Formula; Symmetry; Functional; Average volume per atom [Å^3/atom]
In5GaAl2P6Sb2; Fmm2; DFT (r2SCAN); 25.6
Cd2Zn3S5; R3m; Stillinger-Weber (force field); 21.7
BaPbH6; R-3m; PET-OMat-S (machine-learned potential); 14.1
Ga3AsSb2; I-4m2; PET-OMat-S (machine-learned potential); 27.9